Computed values

Q: What does harmonic transition-state theory on rev-vdW-DF2 give for the elementary reaction MoOCl$_4$* → MoOCl$_3$* + Cl* on Si-terminated MoSi$_2$(112) (tetragonal phase) at a preadsorbed Si coverage of 16.9 nm⁻² (1.24 nm² cell) (remark: this method missed its lab check on clean surfaces' barriers; the surface itself rearranges; the layer rearranges into a lower form than its reference; the layer has a lower arrangement that the search missed; the barrier may be too high, as the path starts above the reactants' lowest state; the saddle has no imaginary mode on a rigid slab; counts from the reactant's rearranged layer; the saddle is mainly another motion than the bond's breaking; may be too fast, as any rise to the separated fragments isn't counted)?
A: The lg(k$_{fwd}$/s⁻¹) at 200 °C is 8.5, the lg(k$_{fwd}$/s⁻¹) at 300 °C is 9.4 and the lg(k$_{fwd}$/s⁻¹) at 400 °C is 10.0.

Task: estimate the HISS result for an O vacancy next to 2 substitutional N on 2 neighboring O sites, near the interface of amorphous Al$_2$O$_3$ on amorphous InGaZn$_4$O$_7$ (0.1 Å into the amorphous Al2O3 from interface 1) (remark: one site in one model; a metastable level in HSE06; involves a charge at which two N have bonded as N2 or its anion; the defect moves or rebonds away from this site; includes a wider rearrangement of the stack; the same calculation in HSE06 missed its lab check).
Answer: thermodynamic transition level ε(+3/+2) relative to the valence band maximum of amorphous InGaZn$_4$O$_7$ 2.53 eV and thermodynamic transition level ε(+2/+1) relative to the valence band maximum of amorphous InGaZn$_4$O$_7$ 3.26 eV

Task: estimate the rev-vdW-DF2 result for the reaction HI* → H* + I* on Ru(0001) precovered with 1.9 chd per nm² (1.59 nm² cell, chd: 1,3-cyclohexadiene) (remark: this method missed its lab check on clean surfaces' barriers; the saddle is mainly another motion than the bond's breaking; the top lies below the separated reactants or products).
Answer: forward activation barrier from the adsorbed reactant -0.04 eV and reverse barrier height, E$_b$,rev, from products at infinite separation on the surface 2.29 eV

Task: estimate the HISS result for the SiO$_2$/Si(001) interface with a Si dangling bond backed by two Si and one O (model 3) (0.7 Å into the Si from interface 2, total charge 0, reaction: Si-H + H′2 → Si-H′ + HH′) (remark: one path at one site in one model; the products have a lower arrangement; the same calculation in HSE06 missed its lab check).
Answer: E$_{TS}$ − E$_{FS}$ 1.54 eV and energy difference between final and initial states, E$_f$ − E$_i$ 0.11 eV

Task: estimate the r²SCAN with HSE06 band edges result for a cerium-on-aluminum substitution in YAG (Y$_3$Al$_5$O$_{12}$) (on the 16a site with 6 O neighbours at a mean 1.92 Å, with chemical potentials relative to the elements of 0 eV for Ce and 0 eV for Al) (remark: not converged with the cell's size; not checked against measurements).
Answer: E$_{form}$ at the VBM (q = +1) -2.41 eV, E$_{form}$ at the VBM (q = 0) 1.57 eV, E$_{form}$ at the VBM (q = -1) 8.03 eV and defect formation energy with E$_F$ halfway between the VBM and CBM 0.72 eV

Task: estimate the r²SCAN+rVV10 result for the band of the antisymmetric deformation of CH3 bonded to Si (6 modes per cell) at the reacting site after the step O-H* + SiMe3(NMe2) → O-SiMe3* + HNMe2 on TiN(111), with a full layer of O in the places of the next N, and H on one O in three (0.9 nm² cell) (remark: such values missed their lab check in r2SCAN+rVV10; an idealized termination; the product may have lower forms).
Answer: intensity-weighted band center in the harmonic approximation 1466 cm^-1 and harmonic band position after H → D exchange 1057 cm^-1

Q: What does r²SCAN give for non-polar orthorhombic (Pbcn) HfO2 with Ce on 6.25% of the cation sites (clamped to the polar phase's (001) plane at +1% biaxial strain, in its own lowest orientation, one quasi-random Hf30Ce2O64 cell) (remark: not checked against measurements)?
A: The energy referenced to the polar Pca21 film is 60.7 meV per formula unit.

Q: What does r²SCAN give for a cadmium-on-boron substitution in Al$_7$BN$_8$ (Cm) (an ordered alloy)?
A: The shortest Cd–N separation, defect charge 0 is 2.18 angstrom, the off-centre displacement of the Cd atom at charge 0 is 0.14 angstrom, the shortest Cd–N separation, defect charge -1 is 2.20 angstrom and the off-centre displacement of the Cd atom at charge -1 is 0.09 angstrom.

Q: What does LC-ωPBE-D3(BJ)/SMD//B3LYP-D4 give for the aqueous oxidation of the Ge-Si bond of GeH(OH)2-SiH3 (a cluster model of SiGe) by H2O2 with F⁻ (3 further explicit waters, etchant at 1 mol/L, its parts already together, multistep oxidation) (remark: this method missed its lab check)?
A: The Gibbs energy of the fifth transition state relative to the separated reactants (Ge-O forms, O-O breaks and 2 H transfers, 25 °C) is 97.1 kJ/mol and the ΔG of the product complex vs. separated reactants (25 °C) is -446.4 kJ/mol.

Task: estimate the RPBE ΔSCF on r²SCAN+rVV10 geometries result for a C atom (in C2H6Al; bonded to 3 H and Al, and to Cu of the surface) of the adsorbed product of the step AlMe3 → AlMe2* + Me* on clean Cu(110) surface (coverage 0.93 per nm²) (remark: not checked against measurements; the product may have lower forms).
Answer: ΔBE(C 1s) vs. C bonded to 3 H and Al in AlMe3(g) (adsorbate-free surface work function added) -1.44 eV

Task: estimate the transition-state theory on r²SCAN+rVV10 result for the reaction Si-O + HF → Si-F + H-O of one molecule with one Si-O bond in a-CaMgSi$_2$O$_6$ (at one 1.6 Å bond picked for a low transition state, with the attacked Si bonded to 4 O, and the leaving O to 1 Si and 2 Ca at angles of 94° and 134° to the bond) (remark: not checked against measurements; a learned potential made the glass; other bonds change too; may be several orders of magnitude too high; the search is unsure in glasses with a metal; rough, as the saddle's unstable mode wasn't resolved; the attacked bond doesn't fully break; no tunnelling or back reaction).
Answer: log10 of the number of reactions per bond per second at 25 °C when equilibrated with the gas at 1 bar 1.9

Task: estimate the HSE result for an O vacancy in the interfacial region between an amorphous Al$_2$O$_3$ film and the ZnO(11-20) substrate (2.3 Å into the amorphous Al2O3 from interface 2, at a site bonded to 3 Al) (remark: one site in one model; this method missed its lab check).
Answer: 27Al isotropic hyperfine interaction at the main spin-bearing atom, charge state +1 540.1 MHz

Q: What does RPBE on r²SCAN geometries give for an additional zinc atom in the amorphous Ru$_{50}$Ti$_{50}$ matrix (relaxed from the largest voids, mean over sites) (remark: not checked against measurements; a learned potential made the glass; some hops don't start from their lowest state)?
A: The solution energy at the transition state of the lowest-barrier hop (bulk Zn reference) is 1.18 eV.

Q: What does harmonic transition-state theory on RPBE//rev-vdW-DF2 give for the dissociation of adsorbed CH$_3$OH to adsorbed CH$_3$O and H on Ir(111) with 1.9 preadsorbed acetylacetonate ligands per nm² (1.61 nm² cell, acac: acetylacetonate) (remark: the barrier may be too high, as the path starts above the reactants' lowest state; any barrier to entering the layer is left out)?
A: The log10 of the reactive sticking probability at 300 °C, assuming no blocking by the layer is -9.1.

Task: estimate the r²SCAN result for a vanadium-on-silicon substitution in RhSi (Pnma) (remark: not checked against measurements).
Answer: V impurity formation energy, referenced to bulk V and bulk Si 2.13 eV

Task: estimate the rev-vdW-DF2 result for the band of the bend of OH bonded to Si (the highest in wavenumber of 3 such; one mode per cell) at the reacting site before the step Sn-O-H* + HfCl4 → Sn-O-HfCl3* + HCl (earlier: SnCl4 binds at O-H and loses Cl as HCl, then H2O replaces the grafted group's Cl with OH, releasing HCl (three times)) on α-cristobalite SiO$_2$(101) slab bearing 4.9 single silanols (≡Si-OH) per square nanometer of surface (1.6 nm² cell) (remark: such values missed their lab check in r2SCAN+rVV10).
Answer: ω$_{harm}$ 1083 cm^-1

Q: What does rev-vdW-DF2 give for the reaction Ta(NH2)(HI)I4* → Ta(NH2)I4* + HI* on N-terminated ε-TaN(10-11) (remark: this method puts whole depositions too far uphill)?
A: The ΔE of reaction with adsorbates at infinite separation is -3.62 eV.

Q: What does r²SCAN+rVV10 on rev-vdW-DF2 geometries give for an ordered monolayer of the carboxylic acid C7H5F9O2 (R-COOH → RCOO* + ½ H2, R = 1H,1H,2H,2H-perfluorohexyl) on bare Co(0001) surface (3.17 molecules per nm², 1 per cell) (remark: not checked against measurements)?
A: The grafting energy per molecule from the vapour onto the ungrafted surface (favourable when negative) is -1.58 eV and the work function Φ of the uncoated substrate is 5.14 eV.

Task: estimate the PBEsol (partly with r²SCAN force constants) + T-matrix and Boltzmann transport result for Ce on In's site in ZnInGaO4 (R3m) (ordered model, charge +1, no free-carrier scattering, 1e20 defects/cm³, averaged over directions) (remark: the same calculation in r2SCAN missed its lab check on dopants that give free carriers; the defect's scattering is probably a little low; the real, disordered material conducts heat much less well).
Answer: κ$_{lat}$ at 300 K with the defect modeled as a pure force-constant perturbation 21.6 W m⁻¹ K⁻¹

Task: estimate the rev-vdW-DF2//r²SCAN+rVV10 result for the reaction Zn(hfac)2* → Zn vacancy + Zn(hfac)2(g) at a top Zn atom (originally bonded to 5 F) on ZnF$_2$ surface with (101) orientation (1.32 nm² cell) (remark: not checked against measurements; a state may be metastable; a structure isn't fully relaxed).
Answer: desorption energy of the volatile etch product 2.47 eV

Task: estimate the ωB97X-D3(BJ) result for the gas-phase insertion Ti(N(CH3)2)2Cl2 + SiCl2 → Ti(N(CH3)2)2(SiCl3)Cl.
Answer: Hirshfeld partial charge on Ti in the reaction product 0.38 e and Hirshfeld partial charge on Si in the reaction product 0.19 e

Task: estimate the BEEF-vdW on rev-vdW-DF2 geometries result for an ordered monolayer of the phosphonic acid C2H7O3P (R-PO(OH)2 → RPO3H* + ½ H2, R = ethyl) on bare Ni(111) (remark: not checked against measurements; a small difference, which magnifies errors).
Answer: ΔE$_{rxn}$ per additional molecule for a coverage change from 3.21 to 3.85 nm⁻² (exothermic if negative) -0.6 eV and ΔE$_{rxn}$ per additional molecule for a coverage change from 3.85 to 4.81 nm⁻² (exothermic if negative) -1.3 eV

Task: estimate the r²SCAN molecular dynamics result for a struck W lattice atom in WSe$_2$ (2H polytype, bonded to 6 Se, 150-atom cell at 0 K, at r2SCAN+rVV10's lattice, kicked along [-1 0.52 0.48 0.11], 36° from pointing at a bonded neighbour, on a line that passes 0.9 Å from the W atom 3.2 Å ahead) (remark: not checked against measurements; from the kinematics of one head-on collision with a free atom).
Answer: E$_{min}$ of Xe ions to transfer E$_d$ (any surviving defect) 50.5 eV and electron beam energy threshold for any lasting displacement damage 1600 keV

Task: estimate the PBEsol on HSE06 geometries result for a vacancy of Al next to interstitial H in theta-Al2O3 (C2/m) (charge +1, spin 3/2, on the Al site with 4 O at a mean 1.77 Å, about Cs symmetry, nucleus: O with 3 Al at 1.80 to 1.94 Å, 4.76 Å from the atom with the most spin, mean of 2 alike).
Answer: ¹⁷O hyperfine coupling (A$_{xx}$ + A$_{yy}$ + A$_{zz}$)/3 -7.07 MHz, anisotropic ¹⁷O hyperfine coupling constant b (A∥ = a + 2b) -20.2 MHz, ¹⁷O quadrupole coupling constant -4.31 MHz and Voronoi spin population of the atom 0.384 electrons